DFT results

With GGA-PBEsol, we obtain for Ti<sub>6</sub>Ni<sub>4</sub>InGa (I4/mmm) a calculated E<sub>g</sub> of 0.00 eV.
With GGA-PBEsol, we obtain for ordered Rb<sub>0.2</sub>Cs<sub>0.8</sub>F (C2/m) an ε<sub>∞</sub> (isotropic average) of 2.377 and a long-wavelength refractive index n<sub>∞</sub> averaged over polarisation directions of 1.542.
With GGA-PBEsol, we obtain for Ti<sub>3</sub>Mo<sub>2</sub> (R-3m) (remark: without LO-TO splitting) a maximum zone-center phonon frequency (no LO-TO splitting) of 251 cm^-1.
With HSE, we obtain for Pb2SrS3 (P-3m1) a calculated smallest valence-to-conduction band gap at the same k-point of 1.787 eV.
Calculations on LiAlC2O6 (R-3) with r²SCAN yield a conduction-band effective mass of 1.13 m₀.
With r²SCAN, we obtain for Ag<sub>5</sub>Se (P-62m) a c-axis resistivity–mean free path product of 17.23 10⁻¹⁶ Ω m².
With PET-OMat-S (machine-learned potential), we obtain for Pb<sub>6</sub>SSe<sub>5</sub> (C2/m) (-1% (100) biaxial strain) a frequency of the lowest Γ-point optical mode (negative values denote imaginary frequencies) of 15.31 cm^-1.
Calculations on Fe<sub>2</sub>Ga<sub>2</sub>S<sub>5</sub> (P-3m1) (uniaxial strain ε = -1.2% along [11-20]) with r²SCAN (remark: not the ground state; doubtful: the run may have ended in a false, metastable or unconverged electronic or spin state) yield a N(E) within ~0.2 eV of E<sub>F</sub> of 0.559 states/eV per atom and a spin polarization P close to the Fermi level of -99.63 %.
Calculations on Ba2SrAu3O6 (C2/m) with HSE (remark: doubtful: the run may have ended in a false, metastable or unconverged electronic or spin state) yield a calculated E<sub>g</sub> of 0.00 eV.
Calculations on KInSe (Cmcm) with HSE12s yield an atomic volume of 29.4 Å^3/atom.
With rVV10, we obtain for Al<sub>2</sub>S<sub>2</sub>ClBr (Cm) (+1.2% (010) biaxial strain) a calculated smallest valence-to-conduction band gap at the same k-point of 3.167 eV.
With optB88-vdW, we obtain for ZrSnPtS<sub>6</sub> (P3m1) a formation energy of -0.97 eV atom⁻¹.